When an O atom (neighbours In at 2.13 Å (which has 5 O), In at 2.15 Å (6 O), In at 2.16 Å (6 O)) in reduced-density amorphous InGaZnO<sub>4</sub> (ρ = 5.24 g cm⁻³) (defect-free, quenched sample 2) is calculated with r2SCAN ΔSCF (remark: not checked against measurements; a learned potential made the glass), the ΔBE(O 1s) relative to the O mean in the defect-free film is -0.62 eV.